{"formula": "VNi2Ge", "case": "(010) surface slab, with a thickness of about 8 Å, orientation given in the ordered crystal's own axes", "xc": "PBEsol", "WF [eV]": 4.65}
{"formula": "LaMnF5", "sg": "C2/c, no. 15", "case": "Sc at the La position, 1 out of 4", "xc": "r²SCAN", "remark": "not the ground state", "unit-cell edge length a [angstrom]": 9.314, "lattice constant b [angstrom]": 6.851, "c [angstrom]": 7.852, "average distance from the dopant site to its 7 nearest neighbors [angstrom]": 2.116, "atomic volume change ΔΩ/Ω_0 [%]": -5.710}
{"formula": "LiAgGa2S4", "sg": "I-4", "case": "neutral Ga vacancy (site 2 of 2), 32-atom cell", "xc": "HSE06", "remark": "doubtful: the run may have ended in a false, metastable or unconverged electronic or spin state", "theoretical largest energy gap near the Fermi level [eV]": 2.714, "theoretical highest occupied to lowest unoccupied eigenvalue gap [eV]": 0.000, "total spin moment m_s of the cell [μB]": 1, "highest spin moment of any atom [μB]": 0.113}
{"formula": "Sr5CaHfO8", "sg": "Immm, no. 71", "xc": "PBEsol", "average electron effective mass [m₀]": 0.50}
{"formula": "Mg3Ga(11-20) surface", "sg": "P-6m2, no. 187", "case": "7.9 Å thick film", "xc": "HISS", "theoretical band-gap energy [eV]": 0.00}
{"formula": "K2NiF6", "sg": "Fm-3m, no. 225", "case": "neutral F vacancy, supercell of 36 atoms", "xc": "r2SCAN+rVV10", "total spin moment m_s of the cell [μB]": 1, "highest spin moment of any atom [μB]": 0.799}
{"formula": "Ba2Ga3Sn5", "sg": "C222, no. 21", "case": "Al at the Sn position (site 1 of 4), 1 out of 15", "xc": "HSEsol", "average DOS within approximately ±0.4 eV of the Fermi level [states/eV per atom]": 0.340}
{"formula": "Sc2ZrN3", "sg": "Immm, no. 71", "xc": "HSE12s", "average DOS within approximately ±0.2 eV of the Fermi level [states/eV per atom]": 0.161}
{"formula": "La3In5", "sg": "Cmcm, no. 63", "xc": "PBEsol", "E_f [eV atom⁻¹]": -0.57}
{"formula": "ZnTiSiO5", "sg": "Cc, no. 9", "case": "Al at the Si position, 1 out of 4", "xc": "PBEsol", "total spin moment m_s of the cell [μB]": 1, "highest spin moment of any atom [μB]": 0.110}
{"formula": "AgCdPS4", "sg": "C2", "xc": "r²SCAN", "m_h* (harmonic average over directions) [m₀]": 0.786}
{"formula": "Ba2Zn2O2SeTe(11-20) surface", "sg": "P3m1, no. 156", "case": "10.5 Å thick film", "xc": "r²SCAN", "E_vac − E_CBM [eV]": 1.86}
{"formula": "BiAlF6", "sg": "R-3, no. 148", "case": "Ge at the Bi position, 1 out of 4", "xc": "HISS", "theoretical largest energy gap near the Fermi level [eV]": 3.249, "theoretical highest occupied to lowest unoccupied eigenvalue gap [eV]": 2.502, "total spin moment m_s of the cell [μB]": 1, "highest spin moment of any atom [μB]": 0.377}
{"formula": "AgInSeTe", "sg": "R3m, no. 160", "xc": "PBEsol", "average DOS within approximately ±0.4 eV of the Fermi level [states/eV per atom]": 0.286}
{"formula": "ordered Ga0.8Al0.2P(11-20) surface", "sg": "R3m, no. 160", "case": "5.8 Å thick film", "xc": "r²SCAN", "E_vac − E_CBM [eV]": 4.98}
{"formula": "Y2Ru3CoSi4", "sg": "P-4m2, no. 115", "case": "neutral antisite Co on the Ru sublattice (site 3 of 3), 30-atom supercell, referenced to the pure elements", "xc": "PBEsol", "energy of formation [eV]": -0.03}
{"formula": "RuFeSi(100) surface", "sg": "Cmcm, no. 63", "case": "5.7 Å thick film", "xc": "HSE06", "average DOS within approximately ±0.2 eV of the Fermi level [states/eV per atom]": 0.328, "spin polarisation near the Fermi level [%]": 33.48, "highest spin moment of any atom [μB]": 3.303}
{"formula": "Co11Pd3Ni2", "sg": "Pm, no. 6", "case": "neutral Co vacancy (site 11 of 11), supercell of 32 atoms", "xc": "r²SCAN", "mean outward relaxation of the nearest neighbours around the defect [angstrom]": -0.025, "maximum atomic displacement in the host lattice [angstrom]": 0.046}
{"formula": "Ti2GeN", "sg": "R-3m, no. 166", "case": "neutral N vacancy, 28-atom supercell, referenced to the pure elements", "xc": "r2SCAN+rVV10", "energy of formation [eV]": 4.41}
{"formula": "Pt2Ag(0001) surface", "sg": "P-3m1, no. 164", "case": "14.0 Å thick film", "xc": "HISS", "WF [eV]": 6.00}
{"formula": "ZrTaW2C4", "sg": "P2_1/m, no. 11", "xc": "r²SCAN", "average DOS within approximately ±0.4 eV of the Fermi level [states/eV per atom]": 0.237}
{"formula": "SrAu6Ge(11-20) surface", "sg": "R-3m, no. 166", "case": "17.1 Å thick film", "xc": "PBEsol", "specific surface energy [J/m²]": 0.90}
{"formula": "Na3Ca2TaO6", "sg": "Fddd", "case": "(001) surface, 9.8 Å film", "xc": "HSE06", "specific surface energy [J/m²]": 1.02}
{"formula": "ordered Mg0.375Cd0.625S0.75Se0.25", "sg": "Cm, no. 8", "case": "neutral Li interstitial, supercell of 32 atoms", "xc": "MS2", "theoretical largest energy gap near the Fermi level [eV]": 1.765, "theoretical highest occupied to lowest unoccupied eigenvalue gap [eV]": 0.000}
{"formula": "LaRu2GeSi", "sg": "I4mm, no. 107", "case": "neutral La vacancy, supercell of 25 atoms", "xc": "r2SCAN+SOC", "average DOS within approximately ±0.4 eV of the Fermi level [states/eV per atom]": 0.468}
{"formula": "L12 TiPt3", "sg": "Pm-3m, no. 221", "case": "Ta at the Ti position, 1 out of 8", "xc": "PBEsol", "average DOS within approximately ±0.4 eV of the Fermi level [states/eV per atom]": 0.911}
{"formula": "ordered Na0.5Li0.5TaS2(10-10) surface", "sg": "P-3m1, no. 164", "case": "11.6 Å thick film", "xc": "r2SCAN+D3(BJ)-ATM", "specific surface energy [J/m²]": 1.65}
{"formula": "Au5Ag4Zn", "sg": "P4/mmm, no. 123", "xc": "SevenNet-0 (machine-learned potential)", "elastic tensor component C44 [GPa]": 11.77, "Poisson's ratio (Hill)": 0.456, "isotropic aggregate V_P [km/s]": 2.921, "polycrystalline transverse sound velocity [km/s]": 0.835, "θ_D^el [K]": 108.8}
{"formula": "Zr2Pd3NiAl2(11-20) surface", "sg": "P3m1, no. 156", "case": "10.5 Å thick film", "xc": "PBEsol", "average DOS within approximately ±0.2 eV of the Fermi level [states/eV per atom]": 0.681}
{"formula": "ordered Zr0.2Ti0.8Se2", "sg": "P-3m1, no. 164", "case": "neutral Se vacancy (site 2 of 5), supercell of 45 atoms", "xc": "LDA", "average DOS within approximately ±0.4 eV of the Fermi level [states/eV per atom]": 0.457}
{"formula": "1T'-TaTe2", "sg": "C2/m, no. 12", "xc": "r2SCAN+D3(BJ)", "average DOS within approximately ±0.4 eV of the Fermi level [states/eV per atom]": 0.375}
{"formula": "LT-TiPtGe", "case": "Sc at the Pt position, 1 out of 8", "xc": "HSE06", "remark": "doubtful: it includes the strain energy of another functional's geometry", "substitution energy [eV]": 5.45}